Calculated properties

Calculations on the (Nb_Zr + Fᵢ) complex in monoclinic ZrO₂ (P2₁/c, #14) (spin-1 center in the -2 charge state, symmetry close to C1) with HSE06 yield a total fluorine spin population of 0.01 electrons, a total niobium spin population of 1.46 electrons, a total oxygen spin population of 0.40 electrons and a total zirconium spin population of 0.13 electrons. With HSE06 on r²SCAN geometries, we obtain for an O atom (bonded to 3 In and 1 Ga; 3.24 Å from the defect) at an O vacancy (charge +2; the missing O was bonded to 2 In and 2 Ga; nearest metals In at 2.1 Å, Ga at 2.2 Å, In at 2.2 Å, Ga at 2.5 Å and Ga at 3.7 Å) in amorphous indium-gallium oxide (2:1 In:Ga) (remark: such values missed their lab check; a learned potential made the glass) a C_Q(¹⁷O) of 1.92 MHz. With TASK on r²SCAN geometries, we obtain for hexagonal wurtzite-phase CdSe, space group P6₃mc (No. 186), with Al on 6.25% of the Cd sites (1.1×10^21 cm^-3) (periodically arranged neutral impurities, cell dimensions from r2SCAN+rVV10 for the undoped crystal, no spin-orbit interaction) (remark: not checked against measurements) an energy of the lowest VBM-derived level in the doped crystal relative to the undoped VBM of -0.554 eV, a SW of the lowest VBM sublevel of 8 %, an energy shift upon doping of the second-lowest component of the split valence band maximum of -0.064 eV and a VBM spectral weight (second split component from the bottom) of 82 %. With HSE06, we obtain for Se on S's site beside a vacancy of S in the same plane in free-standing monolayer 2H-WS2 (remark: a lower bound, as the guest's own compounds aren't counted; not checked against measurements) an E_f(q = 0), W-rich, μ_Se = μ(solid Se) of 0.70 eV and an E_f(q = 0), S-rich, μ_Se = μ(solid Se) of 3.44 eV. Calculations on vanadium substituting for Si in NiSi (Pnma, #62) with optB86b-vdW on r²SCAN geometries (remark: not checked against measurements) yield a defect formation energy of dissolved V, chemical potentials fixed by bulk V and bulk Si of 1.73 eV. With LAK with a full core hole on r²SCAN geometries, we obtain for the O atom (of those within 4 Å) whose 1s level changes most at an O vacancy (charge 0) in In-Ga-Zn oxide (amorphous, 4:1:1 metal atomic ratio) (remark: such values missed their lab check; a learned potential made the glass; some sites may ionize in a larger cell; some sites aren't minima in HSE06; some sites include a lasting rearrangement of the glass) a standard deviation (1σ) of the O K-edge absorption centroid shift over 25 sites of 0.18 eV, an average shift in the center of gravity of the O K-edge absorption relative to the same atom without the defect (4 sites with 2 In and 1 Ga nearest neighbors) of -0.19 eV, an average shift in the center of gravity of the O K-edge absorption relative to the same atom without the defect (3 sites with 2 In and 1 Zn nearest neighbors) of 0.03 eV, a mean change in the first moment of the O K-edge absorption spectrum of each atom on introducing the defect, over the 3 O atoms bonded to 3 In of -0.15 eV, an average shift in the center of gravity of the O K-edge absorption relative to the same atom without the defect (3 sites with 3 In and 1 Zn nearest neighbors) of 0.01 eV and a mean change in the first moment of the O K-edge absorption spectrum of each atom on introducing the defect, over the 6 O atoms bonded to 4 In of -0.20 eV. With HSE06, we obtain for an Ag_Ga center in monoclinic Ga₂O₃ (charge +1, spin 1/2, on the Ga site with 6 O at a mean 2.00 Å, about C1 symmetry, nucleus: Ga with 4 O at 1.83 to 1.85 Å, 1.85 Å from the atom with the most spin) a ⁶⁹Ga quadrupolar coupling constant C_Q of 12.9 MHz, a quadrupole asymmetry parameter of 0.47, a Voronoi spin population of the atom of 0.001 electrons, a site-projected net spin of s character (PAW sphere) of -0.002 electrons, a spin-up minus spin-down p occupation in the atom's PAW sphere of -0.002 electrons and a d-orbital spin population in the atom's PAW sphere of 0.004 electrons. With r²SCAN ΔSCF on r²SCAN+rVV10 geometries, we obtain for a surface F atom (bonded to Al; 0.1 Å below the adsorbate-free surface's top heavy atom; one of 5 alike) beside intact adsorbed pyridine on AlN(0001) with 0.75 F per top-layer Al atom (at a coverage of 1.00/nm²) (remark: its lab check passed, but had no case like this; the slab has an unscreened polarization field; the slab's own field lowers the top's lines by roughly 0.55 eV against the substrate's; a bond of the surface opens) a F 1s BE (vs. E_vac of the adsorbate-free surface, one-point calibration to experiment) of 690.22 eV. With r²SCAN on rescaled PBEsol geometries, we obtain for one oxygen atom introduced into the amorphous VN structure (begun with parallel moments, in one cell, at the highest saddle of the easiest endless path, with nearby atoms V 1.85, V 1.94, V 1.98, V 2.13, V 2.17 Å away, without zero-point energy) (remark: not checked against measurements; this functional tends to overestimate metals' moments; a most stable site has a host atom moved to another place, and a lower one may have been missed; for H in metallic glasses such barriers are mostly above the measured ones; a learned potential made the glass) a diffusion energy barrier of 3.43 eV. With DLPNO-CCSD(T)/CBS//B3LYP-D4 plus ωB97M-V/SMD solvation, we obtain for the aqueous oxidation of the Si-H bond of SiH(CH3)2-H (a cluster model of hydrogen-rich SiC or SiCO) by HO2⁻ (one-step oxidation pathway at c_etchant = 1 M, model with 3 additional explicit H₂O) (remark: this method missed its lab check) a Δ‡G at 25 °C (greatest increase from the reactants or any preceding local minimum) of 76.4 kJ mol⁻¹ and a log10 of the Eyring rate constant per bond (s⁻¹) at 25 °C and 1 M etchant of -0.6. With LAK on r²SCAN geometries, we obtain for a Zn atom (bonded to 3 O; to 4 O without the defect; 2.08 Å from the defect) at an O vacancy (charge 0; the missing O was bonded to 1 In and 3 Zn; nearest metals In at 1.8 Å, Zn at 1.9 Å, Zn at 2.1 Å, Zn at 2.7 Å and Zn at 3.7 Å) in amorphous In-Ga-Zn oxide (In:Ga:Zn = 5:1:6) (remark: such values missed their lab check; a learned potential made the glass) a C_Q (e²qQ/h) of ⁶⁷Zn of 27.7 MHz. With PBEsol on HSE06 geometries, we obtain for the (Al_Si + Be_Si) complex in 4H-SiC (4H polytype, charge 0, spin 1/2, on the hexagonal site of Si and the quasi-cubic site of Si, about Cs symmetry, nucleus: Be with 2 C at 1.74 to 1.80 Å, part of the defect, 2.08 Å from the atom with the most spin) (remark: the ground state is unsure; a mean over unlike nuclei or directions; may be spin-contaminated) an A_iso(⁹Be) of 2.17 MHz, a dipolar hyperfine coupling constant T of ⁹Be (A∥ = a_iso + 2T) of 0.68 MHz, a beryllium-9 nuclear quadrupole coupling constant (NQCC) of -1.32 MHz and a Voronoi spin population of the atom of 0.049 electrons. Calculations on the intermediate in the aqueous oxidation of the Ge-Ge bond of Ge(OGeH3)(GeH3)2-GeH3 (a cluster model of germanium under its native oxide) by HO2⁻ (3 further explicit waters, etchant at 1 mol/L, multistep oxidation; at this point: adduct) with ωB97M-V/SMD//B3LYP-D4 yield a Ge-Ge WBO (bond to leaving group) of 0.95, an IAO-derived charge of the germanium center of 0.45 e and an intrinsic atomic orbital (IAO) charge of the departing germanium of 0.26 e. Calculations on the reaction Si3H8* → SiH3SiH2* + SiH3* on Ni-terminated δ-Ni2Si(100) (axes b < a < c) precovered with 2.9 PF3 per nm² (surface cell area 1.05 nm²) with harmonic transition-state theory on optB88-vdW//rev-vdW-DF2 (remark: the same calculation in rev-vdW-DF2 missed its lab check on clean surfaces' barriers; the layer rearranges into a higher form than its reference, and a lower one may exist; an adsorbate has partly split; it may split as it lands; the barrier may be too low, as DFT didn't follow the whole path) yield a 200 °C forward rate constant, log10(k/s⁻¹) of 9.5, a 300 °C forward rate constant, log10(k/s⁻¹) of 10.0 and a 400 °C forward rate constant, log10(k/s⁻¹) of 10.4. Calculations on a Zn atom (bonded to 4 O; 3.97 Å from the defect) at an O vacancy holding two H (charge 0; as two H on metals; the missing O was bonded to 4 Zn; nearest metals Zn at 1.9 Å, Zn at 1.9 Å, Zn at 2.3 Å, Zn at 2.4 Å and Zn at 3.1 Å) in amorphous indium-zinc oxide (1:5 In:Zn) with r²SCAN (remark: not checked against measurements; a learned potential made the glass; with the core hole its sign may differ) yield a ΔE_B(Zn 1s, initial state) with respect to the pristine-film Zn average of -0.58 eV and a defect-induced initial-state shift in the Zn 1s binding energy of the same atom of -0.30 eV. With HSE06, we obtain for an O vacancy near the interface of amorphous ZrO2 on amorphous Al2O3 (0.1 Å into the amorphous Al2O3 from interface 1) (remark: one site in one model; one charge is only metastable; the glass itself may hold the carrier; this method missed its lab check) an ε(-1/-2) − E_VBM, a-ZrO₂ of 5.20 eV. With RPBE on r²SCAN geometries, we obtain for Li migration by the vacancy mechanism in ZrSi2 (Cmcm) (on Si's site, paired with a vacancy of Si, axes c < a < b) (remark: not checked against measurements) a vacancy–solute binding energy, positive for attraction of -0.20 eV. With LAK on r²SCAN geometries, we obtain for an O atom (bonded to 1 In and 2 Ga at 1.81 to 2.13 Å) in In-Ga-Zn oxide (amorphous, 1:4:1 metal atomic ratio) (quenched sample no. 4, free of defects) (remark: such values missed their lab check; a learned potential made the glass) a C_Q(¹⁷O) of 6.23 MHz. Calculations on the aqueous cleavage of the Zn-O bond of Zn(OH)(H2O)2-OSn(OH)3 (a cluster model of an oxide of In, Ga, Zn or Sn, such as IGZO or ITO) by HF (3 further explicit waters, etchant at 1 mol/L, a path on which the metal first binds the new group) with LC-ωPBE-D3(BJ)/SMD//B3LYP-D4 (remark: this method missed its lab check; includes the metal's uptake of water; the metal may hold too few waters; forms with a further bridge, which can be much lower, were left out) yield a Gibbs energy change ΔG for forming the prereaction complex from the separated reactants at 25 °C of -109.3 kJ mol⁻¹, a relative Gibbs energy of TS1 (Zn-F formation, 25 °C, separated reactants taken as zero) of -97.4 kJ mol⁻¹, a free energy of the second transition state (Zn–O bond breaking) relative to the isolated reactants at 25 °C of -71.2 kJ mol⁻¹ and a ΔG of the product complex vs. separated reactants (25 °C) of -93.3 kJ mol⁻¹. Calculations on (O₂)_i in low-density a-InGaZnO₄ (ρ = 4.75 g cm⁻³) (for E_F at the CB minimum and a reservoir of O₂ gas, at the edge of a void where it settles at charge 0 as triplet O₂ with a 2.42 Å O–Zn bond, the remaining O having zero metal coordination) with r²SCAN (remark: a learned potential made the glass; not checked against measurements, and a related check on crystals missed; without dispersion; one site in one model) yield a formation energy in charge state 0 of -0.20 eV and a formation energy in charge state -2 of -0.65 eV. Calculations on solid Co(C13H19N2)2 (C13H19N2 has SMILES CC(C)N=c1cccccc1[N-]C(C)C) (molecular crystal in the P1̄ structure, primitive cell of 2 formula units) with r²SCAN-D4//rev-vdW-DF2 (remark: the same calculation in rev-vdW-DF2 missed its lab check on differences between like compounds) yield a static energy of sublimation ΔE_sub, phonons and molecular vibrations excluded of 147.4 kJ mol⁻¹, a ΔH_subl at 298 K (est., static energy less 2RT) of 142.5 kJ mol⁻¹ and a D4 dispersion contribution to the static sublimation energy of 103.7 kJ mol⁻¹. With LAK on r²SCAN geometries, we obtain for In-site-doped In₂O₃ (Ia-3) with [La]/([La] + [In]) = 1.56% (4.8×10²⁰ cm⁻³) (periodically repeated neutral dopants, site with 6 O neighbors and point symmetry 2, r2SCAN lattice constants of the pristine host, no SOC) (remark: not checked against measurements; another form is close in energy, and other methods may prefer it) a doped-to-undoped conduction band velocity ratio at the filling level for one electron per dopant, corrected for supercell band folding of 0.99, an unfolded conduction band (CB) weight at the Fermi level for an electron density equal to the dopant density of 98 %, a La contribution to the conduction band at the energy reached by filling it with one electron per dopant of 0.2 % and a wavefunction weight of the undoped conduction band on the replaced atom, at the nominal Fermi level for one electron per impurity atom of 0.9 %. With HISS, we obtain for an O vacancy near the interface of amorphous SiO₂ on one-layer MoS₂ (2.5 Å into the amorphous SiO2 from interface 1, total charge 0, reaction: Si-Si + NH3 → Si-NH2 + H-Si) (remark: one path at one site in one model; not checked against measurements) an activation barrier in the forward direction of 1.44 eV, a backward barrier of 2.95 eV and a ΔE = E_final − E_initial of -1.51 eV. With ωB97X-D3(BJ), we obtain for the transition state of the gas-phase oxidative addition Ru(CO)3 + HF → RuHF(CO)3 (singlet path) a magnitude of the imaginary wavenumber of 1194 1/cm and a total Hirshfeld charge of the reactant 1 fragment of 0.20 e. With PBEsol ΔSCF on r²SCAN+rVV10 geometries, we obtain for a surface N atom (bonded to 2 H and Si, and to Al of the adsorbate; donating 2 H bonds to N; 0.1 Å above the adsorbate-free surface's top heavy atom) beside intact adsorbed AlMe3 on β-Si3N4(10-10) with 4.5 NH2 and 4.5 NH per nm² (coverage 0.76 per nm²) (remark: its lab check passed, but had no case like this) a N 1s BE (vs. E_vac of the adsorbate-free surface, one-point calibration to experiment) of 402.77 eV and a N 1s chemical shift referenced to the substrate's own N 1s line of 1.30 eV. Calculations on an additional Y atom in phosphosilicate glass (PSG) containing one P atom for every eight Si atoms (charge q = +2, E_F − E_VBM = E_g/2, mean of the per-cell minimum-energy sites) with r²SCAN+rVV10 on r²SCAN geometries (remark: not checked against measurements; the glass is a bond-switching model; charge or spin leaves the guest in some cells; an electronic state is unsure) yield an incorporation energy with respect to bulk Y of -1.37 eV and an E_sol vs. isolated Y atom of -5.71 eV. Calculations on the recoil ejection of Br from the surface of initially bare Si(100), with buckled dimers (p(2×2)), then modified (added HBr: 6.8 per nm²) (kick along the outward normal to the Br atom, which has 1 Br-Si bond to the surface and is outermost, 1.18 nm² cell at 0 K, one trajectory after a recoil of 4.076 eV, the departing fragment being the kicked atoms with any ligands that hung on them, less any that have broken away) with r²SCAN molecular dynamics (remark: may be off, as the trajectory didn't conserve energy well) yield a highest inward force on the departing fragment of 2.27 eV/Å and a Δz at F_max for the departing fragment of 2.62 Å. Calculations on the recoil ejection of N from the surface of copper (110) (clean starting surface, added nitrogen coverage 16.7 nm⁻²) (PKA: N with 4 N–Cu bonds to the surface, depth from topmost atom: 0.05 Å, E_PKA = 6.146 eV, direction: outward normal, cell: 0.72 nm², temperature: 0 K, one trajectory) with r²SCAN molecular dynamics yield a surface-normal KE of N (t = 102.19 fs) of 0.16 eV. With HSE06 on r²SCAN+rVV10 geometries, we obtain for cation-codoped polar orthorhombic ZrO₂ containing Sc (6.25% of cation sites) and W (3.12% of cation sites) (zero stress, one Zr₂₉Sc₂WO₆₄ SQS supercell, coherent switching path through the t-phase) (remark: not checked against measurements) an activation barrier for ferroelectric switching of 34.5 meV per formula unit. Calculations on CoCp2 adsorbed on α-cristobalite SiO2(101) with 4.9 F per nm² (coverage 0.61 × 10¹⁴ cm⁻², molecular state) with r²SCAN+rVV10 yield a substrate deformation energy E_def,sub of 0.02 eV, an E_def(adsorbate) of 0.00 eV, an interaction energy (E_int) of the distorted fragments, adsorbate and surface of -0.49 eV and an E_ads,nl (nonlocal dispersion part of the adsorption energy) of -0.35 eV. With PBEsol, we obtain for antipolar orthorhombic (Pbca) ZrO2 with Al on 12.5% of the cation sites and compensating vacancies on 3.12% of the O sites, with the dopants filling adjacent cation planes in turn, normal to the polar phase's a axis (supercell of Zr₂₈Al₄O₆₂, σ_ij = 0 for all components) (remark: not checked against measurements) a minimum pseudocubic lattice parameter of 5.010 Å, a pseudocubic lattice parameter b_pc, with a_pc ≤ b_pc ≤ c_pc of 5.053 Å and a longest edge of the pseudocubic cell of 5.175 Å. With r²SCAN ΔSCF, we obtain for a Ga atom (with a share of the trapped electrons; neighbours O at 1.88, 1.88 and 1.94 Å; nearest metal In at 2.67 Å; 1.5 Å from the defect) at an O vacancy (charge 0; the missing O was bonded to 1 In and 2 Ga; nearest metals Ga at 1.5 Å, In at 1.6 Å, Ga at 2.6 Å, Ga at 3.3 Å and In at 3.4 Å) in amorphous indium-gallium oxide (1:1 In:Ga) (remark: not checked against measurements; a learned potential made the glass) a ΔBE(Ga 2p) relative to the Ga mean in the defect-free film of -0.18 eV.